{"compound": "Cl-covered Ru(0001) (6.0 Cl atoms per nm² on the terrace)", "system": "etch step *RuO3 + *Cl → RuO3Cl(g) (the Ru is an adatom, and takes Cl from the terrace), A = 1.01 nm² per surface cell", "method": "rev-vdW-DF2//r2SCAN+rVV10", "remark": "not checked against measurements; a higher saddle may lie on the way; the saddle may be that of another motion", "ΔE‡ [eV]": 0.85}
{"compound": "amorphous MoO3 with 4.1 × 10¹⁴ OH/cm² (model of Mo native oxide)", "system": "reaction [C2H3O2]* + Hf(NMe2)4 → NMe2* + [C2H3O2]Hf(NMe2)3* (Hf(NMe2)4 = tetrakis(dimethylamido)hafnium) at a full inhibitor layer of acetic acid (bound by AcOH + OH* → C2H3O2* + H2O; 4.1 per nm²), slab cell with a surface area of 1.46 nm²", "method": "HSE06-D3(BJ)//r2SCAN+rVV10", "remark": "not checked against measurements; a lower path may exist; from a constrained structure, not a true saddle; includes a rearrangement of the surface; one patch of a glass that a learned potential made; the reference layer relaxed to a lower form", "activation energy E_a referenced to the adsorbed state [eV]": 0.88}
{"compound": "(100) germanium with a 2×1 dimer reconstruction and every dimer atom singly H-terminated", "system": "etch step (*Ge)2(*GeH)GeH + CF2(g) → (*Ge)(*GeH)GeH-CF2-*Ge (CF2 inserting into the Ge-Ge back bond), 1.28 nm² slab model", "method": "r2SCAN+rVV10", "remark": "this method missed its lab check on barriers", "forward barrier from the adsorbed state [eV]": 0.40, "barrier height relative to the separated reactants [eV]": 0.18, "backward barrier [eV]": 1.70, "overall E_a (max. rise from any state to a later state) [eV]": 0.40}
{"compound": "Si(100)-(2×1) surface with every surface dimer terminated by one Cl per atom", "system": "etch step (*Si)2SiCl2 → the surface without it + SiCl2(g) (SiCl2 leaving; once the site has reacted with 1 Cl2), A = 1.18 nm² per surface cell", "method": "rev-vdW-DF2//r2SCAN+rVV10", "remark": "r2SCAN+rVV10 missed its lab check on barriers; includes the strain of a crowded layer", "ΔE‡ [eV]": 1.09, "activation energy of the reverse reaction, measured from the adsorbed products [eV]": 0.19, "effective activation energy E_a,eff (largest uphill climb from any state to a later one, desorption included) [eV]": 1.15}